Computed values

DFT (r2SCAN) run on Ti3GeO8 (space group C222) finished: powder SHG coefficient = 5.71 pm/V, max. d_SHG (all polarizations parallel) = 7.80 pm/V, nonlinear optical Miller delta δ_M = 0.066 pm/V
DFT (r2SCAN) run on Pb5Zr2Ti3O15 (space group Pmm2) finished: powder SHG coefficient = 13.2 pm/V, max. d_SHG (all polarizations parallel) = 16.2 pm/V, nonlinear optical Miller delta δ_M = 0.119 pm/V